First-principles data

At the PBE level, tetragonal Mg2RbAgF6 (#123) (2 + 2 superlattice) shows an electron band mass of 0.76 mₑ.
According to PBEsol, Ga3P2As (Cm) has an electron band mass of 0.16 mₑ.
At the GLLB-SC level, SrMgZnN2 (P2/m) (1 + 1 superlattice) shows an electron band mass of 0.20 mₑ.
According to optB88-vdW, monoclinic ordered GeTe0.5S1.5 (#5) has an electron band mass of 0.88 mₑ.
According to PBE, tetragonal ordered Ga0.5Al0.5Sb (#115) (remark: doubtful) has an electron band mass of 0.03 mₑ.
According to PBEsol, trigonal Mg3AsP (#164) (2 + 2 superlattice) (remark: doubtful) has an electron band mass of 0.32 mₑ.
At the PBE+D3(BJ) level, ZnCdSeTe (P-4m2) (4 + 4 superlattice) (remark: doubtful: the cell isn't fully relaxed) shows an electron band mass of 0.06 mₑ.
At the r²SCAN level, InMgSiN3 (Cc) shows an electron band mass of 0.30 mₑ.
According to GLLB-SC, rhombohedral Mg2PI (#160) has an electron band mass of 0.24 mₑ.
According to optB88-vdW, 2H-tungsten(IV) selenide has an electron band mass of 0.54 mₑ.
At the r²SCAN level, SiGeO4 (F-43m) (1 + 1 superlattice) shows an electron band mass of 0.50 mₑ.
According to PBEsol, cubic lanthanum aluminium oxide has an electron band mass of 0.52 mₑ.